RPBE predicts that the (001) face of Nb2VO3 [P4/mmm, #123] has an adsorption energy of N by RPBE of -2.00 eV.